Calculated properties

Task: estimate the DFT (r2SCAN) result for a (104) slab of ZnBe3Te4 (No. 24).
Answer: ionization potential 5.5 eV

Q: What does r²SCAN+rVV10 give for a (10-13) slab of In2Sn (No. 164)?
A: The surface energy is 0.4 J/m².

Task: estimate the DFT (r2SCAN) result for ordered Ge0.25Si0.75 (No. 33).
Answer: net moment 0.0 μB per atom

Q: What does DFT (r2SCAN) give for Ta5Nb4Ni28 (No. 11) (remark: the magnetic order is undecided)?
A: The net moment is 0.0 μB per atom.

Q: What does DFT (r2SCAN) give for NH4GeBO4 (Pna21)?
A: The electrons' distance to the next band at their edge is 1.64 eV, the holes' least distance to the next band, among the states near their edge is 0.00 eV, the hole mass in the lightest direction is 9.39 mₑ, the hole mass in the heaviest direction is 12.17 mₑ, the distance from the holes' edge to the other spin's is 0.00 eV and the holes' distance to the next band at their edge is 0.21 eV.

Task: estimate the DFT (r2SCAN) result for the (010) surface of Y3Ta3NiOsIr4Sb6 (Pmm2) (no spin).
Answer: ionization potential 3.8 eV

Q: What does hybrid DFT (HSE06) give for fergusonite neodymium orthoniobate (remark: 4f levels left out)?
A: The theoretical least direct gap is 5.35 eV.

Task: estimate the DFT (r2SCAN) result for Na7Ca2Pd (No. 63).
Answer: ratio of the second-greatest to the greatest of the three principal plasma energies 0.87, share of sunlight that a flat surface absorbs 14 %, transmittance of daylight through a film 10 nm thick 74 %, plasmonic quality −ε1/ε2 at 633 nm 4.80, reflectance at 633 nm 88 % and contrast of the reflectance between polarisations at 633 nm 2 points